First-principles data

At the r2SCAN + SOC level, Rb2AgAlSb2 in #72 shows a valence-band spin-splitting energy of 0.00 meV, a spin-splitting coefficient α_VB of 0.00 eV Å, a conduction band spin-splitting energy of 0.00 meV and a spin-splitting coefficient α for conduction electrons of 0.00 eV Å.
According to DFT-r2SCAN, Rb3NaMo2O8 in #164 has a shear modulus of 16.6 GPa, an elastic modulus of 41.8 GPa, a Poisson ratio (ν) of 0.26, a density of 3.88 g/cc, a K of 29.0 GPa and an A_U of 0.81.
According to DFT-r2SCAN, Sc4Ir2ZnGa in #166 has a 3d-projected electron count per Sc site in the occupied bands of 1.9, an occupied Sc 3d band center relative to the Fermi level of -2.39 eV, a 5d-projected electron count per Ir site in the occupied bands of 8.1, an occupied Ir 5d band center relative to the Fermi level of -2.94 eV, a 3d-projected electron count per Zn site in the occupied bands of 9.9 and an occupied Zn 3d band center relative to the Fermi level of -7.57 eV.
According to r2SCAN+U, Sr3LaV2O8 in Amm2 has a largest magnetic moment from the spin density integrated over an atomic sphere of 1.33 Bohr magnetons.
According to DFT-r2SCAN, Zr6C3O2N in #12 has an absorption cross section per particle volume (C_abs/V) for a small sphere immersed in water, 400 to 700 nm of 38 μm²/μm³ and an absorption cross section per particle volume (C_abs/V) for a small sphere immersed in water, 700 to 1350 nm of 4.1 μm²/μm³.
At the DFT-r2SCAN level, Sr3Ge5 in #189 shows a L* (CIELAB colour) of 71, an a* of 1, a b* (CIELAB color) of -4 and a CIELAB chroma C* of 4.
At the DFT-r2SCAN level, YNiPb in #62 shows an absorptive part ε_2 of the interband dielectric function averaged from 800 to 2500 nm of 21.
At the r2SCAN shifted to the HSE06 gap level, RbHgPd2F8 in #2 shows a long-wavelength limit of the optical refractive index n_∞ of 2.44, an electronic dielectric constant of 5.96, a refractive index at 589 nm of 1.63, a birefringence in the long-wavelength limit of 1.691, a birefringence Δn at 589 nm of 0.670 and a direct absorption edge (α = 1 μm⁻¹) of 0.66 eV.
At the DFT-r2SCAN level, Hf4Ni2Ga5 in #10 shows a bare conduction-electron plasma energy E_p of 3.79 eV, a smallest principal value of unscreened ħω_p of 3.02 eV, a lowest plasmon excitation energy of 16.48 eV, a fraction of incident sunlight absorbed by an opaque specimen of 43 %, a visible transmittance T_vis at a film thickness of 10 nm of 21 % and a spectral extent of optical hyperbolicity of 0.00 eV.
At the DFT-HSE06 level, MgAl2Te4 in #111 shows a calculated minimum direct energy gap of 2.38 eV, a calculated band gap with SOC of 2.12 eV and a calculated direct band gap with SOC of 2.12 eV.
According to DFT-HSE06, Cu2GeTe2Se in Imm2 has a calculated band gap with SOC of 0.00 eV.
According to DFT-r2SCAN, Gd2Ni2Cu in #71 has a Ni quadrupolar coupling constant C_Q (absolute value) of 24.1 MHz, a highest-frequency Ni NQR line of 12.2 MHz, a main component V_zz of the EFG tensor at Cu of -5.77 ×10²¹ V/m², an electric field gradient asymmetry η at the copper nucleus of 1, a Cu quadrupolar coupling constant C_Q (absolute value) of 30.7 MHz and a highest-frequency Cu NQR line of 17.7 MHz.
At the r2SCAN+rVV10 level, Cs3Pb4Cl12 in Im-3 shows an occupied Cl 3p band center relative to the Fermi level of -2.12 eV.
According to DFT-r2SCAN, Hf4AuIn in P4/mmm has a bare conduction-electron plasma energy E_p of 3.07 eV, a smallest principal value of unscreened ħω_p of 3.00 eV, a lowest plasmon excitation energy of 14.80 eV, a fraction of incident sunlight absorbed by an opaque specimen of 45 %, a visible transmittance T_vis at a film thickness of 10 nm of 18 % and a spectral extent of optical hyperbolicity of 0.00 eV.
At the r2SCAN+rVV10 level, C8H9NOS in #2 shows a bulk modulus divided by modulus of rigidity of 1.85, a longitudinal wave velocity of 3.76 km s⁻¹, a transverse elastic wave velocity v_t of 2.11 km s⁻¹, a v_m of 2.35 km s⁻¹, a Θ_D of 329 K and a κ_min of 0.98 W m⁻¹ K⁻¹.
At the DFT-HSE06 level, Ba2YbInSe5 in #36 shows a maximum absolute local magnetic moment on Yb (atomic-sphere integration) of 0.96 Bohr magnetons.
According to r2SCAN+rVV10, BaMgS2 in #14 has an electron effective mass along an axis tilted 13 degrees from [10−1] of 0.60 m_0, an electron effective mass along an axis tilted 18 degrees from [101] of 0.91 m_0 and an effective electron mass in the b direction of 3.2 m_0.
At the r2SCAN shifted to the HSE06 gap level, RbNa2BiF6 in #146 shows a long-wavelength limit of the optical refractive index n_∞ of 1.52, an electronic dielectric constant of 2.32, a refractive index at 589 nm of 1.54, a birefringence in the long-wavelength limit of 0.020, a birefringence Δn at 589 nm of 0.022 and an Abbe number of 47.
According to DFT-r2SCAN, YPdIn5 in #123 has an ε″ (interband, 3 eV) of 14 and an ε″ (interband, 5 eV) of 5.5.
According to DFT-r2SCAN, Sr2Ni3PdSn4 in #115 has a shortest Ni–Sn bond length of 2.58 Å, a shortest Pd–Sn bond length of 2.63 Å and a shortest Sr–Ni bond length of 3.41 Å.
At the DFT-r2SCAN level, La2V3Ge4 in #14 shows a shortest V–Ge bond length of 2.60 Å and a shortest La–Ge bond length of 2.98 Å.
According to DFT-r2SCAN, MgFeB4 in #55 has a mean Bader atomic volume of magnesium of 4.9 Å^3, a mean Bader atomic volume of iron of 9.3 Å^3 and a mean Bader atomic volume of boron of 9.2 Å^3.
At the r2SCAN+rVV10 level, Na2TlSnBr6 in #146 shows a separation of the two highest valence bands in the VBM spin channel of 1.03 eV.
According to r2SCAN shifted to the HSE06 gap, La3Al2RhO9 in P-3m1 has a refractive index at 589 nm (E ⊥ c) of 2.18 and a refractive index along the c axis at 589 nm of 2.19.
At the DFT-r2SCAN level, Sr2NiAs2 in C2/m shows a C11 of 102 GPa, a C12 of 27.0 GPa, a C13 of 38.9 GPa, a C22 of 122 GPa, a C23 of 30.6 GPa and a C33 of 95.1 GPa.
At the r2SCAN+rVV10 level, TeSeF in #2 shows a shear modulus of 14.8 GPa, an elastic modulus of 37.3 GPa, a Poisson ratio (ν) of 0.26, a density of 5.62 g/cc, a K of 21.6 GPa and an A_U of 3.3.
According to DFT-r2SCAN, FeNiGaAl in #47 has a 4p-projected electron count per Ga site in the occupied bands of 2.5, an occupied Ga 4p band center relative to the Fermi level of -4.20 eV, a 3p-projected electron count per Al site in the occupied bands of 2.3 and an occupied Al 3p band center relative to the Fermi level of -4.19 eV.
According to DFT-HSE06, C12H18NiO4 in P-1 has a calculated electronic band gap of 3.65 eV.
According to r2SCAN+rVV10, Cs2PdI2Cl2 in #65 has a calculated direct band gap with SOC of 1.10 eV.
According to DFT-r2SCAN, TiRh6Zn5 in Cmmm has a 3d-projected electron count per Ti site in the occupied bands of 2.7, an occupied Ti 3d band center relative to the Fermi level of -2.68 eV, a 4d-projected electron count per Rh site in the occupied bands of 8.6, an occupied Rh 4d band center relative to the Fermi level of -2.25 eV, a 3d-projected electron count per Zn site in the occupied bands of 10 and an occupied Zn 3d band center relative to the Fermi level of -6.84 eV.
At the DFT-r2SCAN level, Zr4N3S in #194 shows a C11 of 373 GPa, a C12 of 138 GPa, a C13 of 146 GPa, a C33 of 367 GPa and a C44 of 161 GPa.
According to DFT-r2SCAN, ordered Na0.2Li0.8Cl in #12 has an E_above_hull of 12 meV per atom, a cohesive energy E_c of 3.45 eV/atom and a density of 2.12 g/cc.